alpha-PbMgNa2 | r²SCAN | principal component of the electric field gradient at the sodium site -0.33 ×10²¹ V/m² | asymmetry parameter η of the Na EFG tensor 0.00 | size of the Na NMR quadrupolar coupling CQ 0.835 MHz | highest pure quadrupole resonance frequency of sodium 0.418 MHz | principal component of the electric field gradient at the magnesium site 2.61 ×10²¹ V/m² | asymmetry parameter η of the Mg EFG tensor 0.00